Zr₂Al₃C₄ (space group P3m1, trigonal); r2SCAN; shear elastic modulus 152 GPa; elastic modulus 364 GPa [experiment: Zr2Al3C4 (P63mc): shear modulus = 152 GPa (ceramic), Young's modulus = 362 GPa (ceramic)]
Rh₂Te (space group Pnma, orthorhombic); r2SCAN; shear elastic modulus 35 GPa; elastic modulus 99 GPa